Computed values

Co2Ga2Ge (P-3m1), (10-10) slab, thickness t = 10.2 Å
functional: r2SCAN
density of states within about 0.2 eV of the Fermi energy: 0.734 states/eV per atom

Cu2OTi3 (P4_132), (0 0 1) slab, thickness t = 8.3 Å
functional: BEEF-vdW
density of states within about 0.2 eV of the Fermi energy: 1.043 states/eV per atom

GaRh2Ta (P4/mmm), (1 1 0) slab, thickness t = 8.1 Å
functional: r2SCAN+D3(BJ)-ATM+SOC
density of states within about 0.2 eV of the Fermi energy: 0.698 states/eV per atom

TiPt2Zn2 (C2/m)
functional: r2SCAN
density of states within about 0.2 eV of the Fermi energy: 0.487 states/eV per atom